Sr3SSe2 [P-3m1], (11-20) surface, 10.8 Å film
functional: PBEsol
ionization potential: 4.0 eV

monoclinic Zr4N5 [C2/m, No. 12]
functional: HISS
density of states within about 0.4 eV of the Fermi level: 0.171 states/eV per atom

Cu2O [P43212]
functional: r2SCAN+D3(BJ)-ATM
formation energy: -0.3 eV/atom
measured: Cu2O (cubic, Pn-3m): formation enthalpy -168.6 kJ/mol, or -0.5825 eV/atom

rhombohedral InGaAl2O6 [R3m, No. 160], point defect Zn_{In}, 1 in 4
functional: PBEsol
net spin moment of the cell: 1 μB
largest spin moment on one atom: 0.113 μB

monoclinic ZrTaC2(010) surface [C2/m, No. 12], 8.0 Å film
functional: r²SCAN
work function: 3.5 eV

tetragonal NaAlSe2 [I-42d, No. 122], neutral point defect Al_{Na}, 32-atom cell, from the pure elements
functional: r²SCAN
formation energy: 3.4 eV

tetragonal TiMnRh2(110) surface [P4/mmm, No. 123], 4.3 Å film
functional: PBEsol
largest spin moment on one atom: 3.827 μB

rhombohedral Ag3Ga2(0001) surface [R-3, No. 148], 10.7 Å film
functional: HISS
calculated band gap: 0.0 eV

monoclinic SnMoS3Se [C2/m, No. 12]
functional: HSE06
calculated band gap: 0.0 eV

BaTiN2 [P4/nmm], neutral Ti vacancy, 32-atom cell
functional: r²SCAN
largest shift of a host atom: 0.589 Å

trigonal Ta2Mo2CN3 [P3m1, No. 156], neutral point defect V_{Mo} (next to 6 N), 32-atom cell, from the pure elements
functional: PBEsol
formation energy: 2.0 eV

triclinic Ti2Co3NiSiGe3 [P1, No. 1]
functional: HSE06
volume: 13 Å³/atom